First-principles data

With BLYP, we obtain for neutral B at an interstitial site (B_i) in fcc titanium (27-atom host supercell, chemical potentials taken from the elemental phases) (remark: doubtful: it includes the strain energy of another functional's geometry) a defect formation enthalpy ΔH_f of -0.6 eV. With DFT (LDA), we obtain for the (10-10) face of H4NF-I (slab thickness = 7.5 Å) a surface formation energy of 0.2 J m-2. Calculations on an atomically thin sheet of W3S4Se2 [Cm, No. 8] (1-layer slab) with PBE+D3(BJ) yield a heat of formation of -0.7 eV atom⁻¹. With PBE+D3(BJ), we obtain for the (11-20) face of CuZnSe2 [R3m, No. 160] (slab thickness = 3.9 Å) a work function of 5.7 eV. With DFT-PBE, we obtain for YAlN2 [P3m1, No. 156] a calculated E_g (direct) of 2.684 eV. Calculations on the (100) face of FePdNi2 [I4/mmm, No. 139] (slab thickness = 3.6 Å) with EAM (force field) yield a surface formation energy of 1.7 J m-2. Calculations on a neutral O monovacancy (V_O) (next to 1 Pd) in Sr2PdO3 [Immm, No. 71] ((001) biaxial strain ε = +3.6%, 30-atom cell, relative to the pure elements) with DFT-PBE yield a defect formation enthalpy ΔH_f of 3.4 eV. With DFT-HSE06, we obtain for an atomically thin sheet of CdZnP2S6 [C2, No. 5] (number of layers: 2) a calculated E_g (direct) of 3.614 eV. With DFT-PBE, we obtain for a Zn dopant on a Ga site (Zn_Ga) (site 3 of 5) in Ga5AlP4As2 [P3m1, No. 156] (sublattice concentration 1/15) a calculated largest energy gap near the Fermi level of 0.322 eV and a calculated HOMO-LUMO gap of 0.000 eV. Calculations on Si substituting for Ge in GeC7 [P-43m] (1 in 8) with HSE06@PBE yield a calculated largest energy gap near the Fermi level of 3.534 eV and a calculated HOMO-LUMO gap of 3.534 eV. Calculations on a W dopant on a Hf site (W_Hf) in HfZrTiN3 [P3m1, No. 156] (sublattice concentration 1/4) with DFT-r2SCAN yield a density of states within about 0.4 eV of the Fermi energy of 0.362 states/eV per atom. Calculations on W2GeSi3 [Amm2, No. 38] with DFT-PBE (remark: doubtful: it includes the strain energy of another functional's geometry) yield a heat of formation of -0.2 eV atom⁻¹. Calculations on a neutral C vacancy (next to 3 Si and 1 V) in VSiC2 [P63mc] (32-atom cell, from the pure elements) with DFT-PBE (remark: doubtful: it includes the strain energy of another functional's geometry) yield a defect formation enthalpy ΔH_f of 1.8 eV. With HSEsol, we obtain for a Si dopant on a Ga site (Si_Ga) in In3GaTeSe3 [P3m1, No. 156] (sublattice concentration 1/4) (remark: doubtful) a total spin moment m_s of the cell of 0.500 μ_B and a largest on-site spin moment of 0.039 μ_B. Calculations on a Nb dopant on a Mo site (Nb_Mo) in WMoSTe3 [P3m1, No. 156] (sublattice concentration 1/4) with DFT-PBE (remark: doubtful: it includes the strain energy of another functional's geometry) yield a substitutional energy of -1.0 eV. Calculations on the (001) face of TiNbO4 [P21/c, No. 14] (slab thickness = 10.2 Å) with DFT-PBE yield a density of states within about 0.2 eV of the Fermi energy of 0.404 states/eV per atom, a DOS spin polarization near E_F of 44.30 % and a largest on-site spin moment of 0.435 μ_B.